DFT results

1. Mo$_{3}$NiRh$_{4}$ (space group #139): r2SCAN meta-GGA reflectance (450 nm) 69 %, reflectance (550 nm) 68 %, reflectance (633 nm) 67 %, reflectance (650 nm) 67 %
2. Fe$_{5}$Ti$_{4}$V (space group #123): r2SCAN meta-GGA shear modulus 72.6 GPa, Young's modulus 171 GPa, Poisson ratio 0.18, density 6.50 g/cm³, hydrostatic bulk modulus 88.2 GPa, universal anisotropy index 0.09
3. Ba$_{2}$MgNbO$_{6}$ (space group #225): r2SCAN meta-GGA reflectance (450 nm) 11 %, reflectance (550 nm) 9 %, reflectance (633 nm) 7 %, reflectance (650 nm) 6 %
4. Na2NiF5 (space group C2/c): r²SCAN+U mean electron mass 49.00 electron masses